formula, case, functional, remark, result
Pmn21-HfO2 (polar orthorhombic) as a freestanding (110) slab 5 cation layers thick, "indexed with a = 3.4 Å, b = 5.1 Å, c = 3.8 Å, slab cell relaxed in plane, per-area values normalized to the as-cut area, no adsorbates", r²SCAN+rVV10, "not checked against measurements; the film left that phase as it relaxed, and what it became depends on the search", "mean Bader charge of the cations in cation layer 1, counted inward from the surface and averaged over the two faces 2.67 e; mean Bader charge of the cations in cation layer 2, counted inward from the surface and averaged over the two faces 2.68 e; mean Bader charge of the cations in cation layer 3, counted inward from the surface and averaged over the two faces 2.67 e"
Pca2_1 ZrO2 (011) slab in vacuum (8 cation layers), "c as the polar axis, uptake of 2 H2O per surface in a 38 Å² cell", r²SCAN+rVV10, not checked against measurements; it may have no barrier to the lower form; only metastable, average Bader charge per cation in cation layer 1 from the P+ surface 2.65 e; average Bader charge per cation in cation layer 2 from the P+ surface 2.68 e; average Bader charge per cation in cation layer 3 from the P+ surface 2.67 e; average Bader charge per cation in cation layer 4 from the P+ surface 2.68 e; average Bader charge per cation in cation layer 5 from the P+ surface 2.68 e; average Bader charge per cation in cation layer 6 from the P+ surface 2.68 e
Pca2_1 Hf0.5Zr0.5O2 (111) slab in vacuum (2 cation layers), "c-axis polarization, alternating hafnium and zirconium planes, uptake of 4 H2O per face, negative face gaining 1 H⁺ from the positive face, both per 45 Å² cell", r²SCAN+rVV10, not checked against measurements, average Bader charge per cation in cation layer 1 from the P+ surface 2.67 e; average Bader charge per cation in cation layer 2 from the P+ surface 2.67 e